We ran DFT-HSE06 on chalcopyrite cadmium silicon arsenide (at a pressure of 1 GPa) and found that its calculated smallest direct gap is 1.583 eV. As measured, CdSiAs2 (chalcopyrite, I-42d) at ambient pressure has a band gap of 1.6 eV (298 K).